First-principles data

Within r²SCAN+D3(BJ)-ATM+SOC, Va_Pt⁰ (next to 2 S, 2 Se and 2 Te) in triclinic Pt₅S₄Se₃Te₃ (space group P1) (30-atom cell, from the pure elements) (remark: doubtful: it includes the strain energy of another functional's geometry) is found to have a formation energy of 2.13 eV.

Within DFT-PBEsol, a neutral Si vacancy in CaIrCoSi2 (space group I-4m2) (25-atom cell, from the pure elements) is found to have a formation energy of 3.82 eV.

Within MACE-MPA-0+D3(BJ) (machine-learned potential), a neutral S vacancy in Hg2SO4 (space group P2/c) (28-atom cell, from the pure elements) is found to have a formation energy of 7.81 eV.

Within r²SCAN+rVV10, Biᵢ⁰ in rhombohedral Ge₂BiGaTe₅ (space group R3m) (36-atom cell, from the pure elements) is found to have a formation energy of 0.39 eV.

A neutral Ca-on-Pt antisite in Ca2PtNiN (space group P4/mmm) (30-atom cell, from the pure elements) was studied in vdW-DF (remark: doubtful: it includes the strain energy of another functional's geometry), where its formation energy equals 3.28 eV.

Va_Cu⁰ (9-fold site) in monoclinic Sr₃MgCu₃ (space group P2₁/m) (28-atom cell, from the pure elements) was studied in DFT-PBEsol, where its formation energy equals 0.16 eV.

Within DFT-HSE06, Bᵢ⁰ in monoclinic Sc₃InHf₂N₆ (space group Pm) (24-atom cell, from the pure elements) (remark: doubtful: it includes the strain energy of another functional's geometry) is found to have a formation energy of 4.61 eV.

Within DFT-PBEsol, a neutral Zn vacancy in CaZn2P2 (space group P-3m1) (30-atom cell, from the pure elements) is found to have a formation energy of 2.18 eV.

Within SevenNet-l3i5 (machine-learned potential), As_In⁰ (next to 2 As and 2 P) in orthorhombic InAlPAs (space group Pmm2) (32-atom cell, from the pure elements) is found to have a formation energy of 1.17 eV.

Cᵢ⁰ in tetragonal Pt₅Cu (space group P4/mmm) (24-atom cell, Pt-rich) was studied in vdW-DF2 (remark: doubtful: it includes the strain energy of another functional's geometry), where its formation energy equals 3.40 eV.

Within DFT-HSE06, a neutral Ti vacancy in Ti2Cu3Al (space group P63/mmc) (36-atom cell, from the pure elements) (remark: doubtful: it includes the strain energy of another functional's geometry) is found to have a formation energy of 2.72 eV.

Va_Pt⁰ (site 3 of 3) in trigonal ordered PtS₀.₈Se₁.₂ (space group P-3m1) (60-atom cell, from the pure elements) was studied in rVV10, where its formation energy equals 3.46 eV.

Nᵢ⁰ in rhombohedral Pt₃Ag₄ (space group R3) (28-atom cell, Ag-rich) was studied in DFT-PBEsol, where its formation energy equals 2.29 eV.

Va_Au⁰ in orthorhombic Au₂Cu₃Zn₃ (space group Pmmm) (32-atom cell, from the pure elements) was studied in DFT-PBEsol, where its formation energy equals 1.31 eV.

Within DFT-PBEsol, Va_Pt⁰ in tetragonal Ba₄PtPd₂ (space group I-42d) (28-atom cell, from the pure elements) is found to have a formation energy of 1.17 eV.

Within r²SCAN+SOC, Ag_Cu⁰ (8-fold site) in tetragonal AgCu₂Al (space group P4mm) (32-atom cell, from the pure elements) is found to have a formation energy of 0.56 eV.

Co_Ge⁰ in orthorhombic Zr₃Co₄Ge₂Si₂ (space group Immm) (33-atom cell, from the pure elements) was studied in SevenNet-0 (machine-learned potential), where its formation energy equals 1.29 eV.

Within MACE-MPA-0 (machine-learned potential), a neutral C interstitial in Ba4CaSn3O12 (space group Im-3m) (40-atom cell, from the pure elements) is found to have a formation energy of -4.18 eV.

Va_Mg⁰ in orthorhombic magnesium molybdate (space group Cmcm) (36-atom cell, from the pure elements) was studied in BEEF-vdW (remark: doubtful: it includes the strain energy of another functional's geometry), where its formation energy equals 9.72 eV.

A neutral Sb vacancy in InGaAl2Sb4 (space group P-42m) (32-atom cell, from the pure elements) was studied in DFT-r2SCAN, where its formation energy equals 0.41 eV.

Kᵢ⁰ in trigonal KNiIrCl₆ (space group P312) (27-atom cell, from the pure elements) was studied in DFT-PBEsol, where its formation energy equals -1.43 eV.

Cᵢ⁰ in tetragonal TiMnPd₁₄ (space group P4/mmm) (32-atom cell, from the pure elements) was studied in DFT-r2SCAN, where its formation energy equals 0.74 eV.

Within DFT-r2SCAN, Va_Zn⁰ (8-fold site) in hexagonal CaCu₂Zn₉ (space group P6/mmm) (36-atom cell, from the pure elements) (remark: doubtful) is found to have a formation energy of 0.99 eV.

Within DFT (LDA), Va_Hf⁰ in monoclinic HfBr₂I₂ (space group P2/c) (30-atom cell, from the pure elements) (remark: doubtful: it includes the strain energy of another functional's geometry) is found to have a formation energy of 7.24 eV.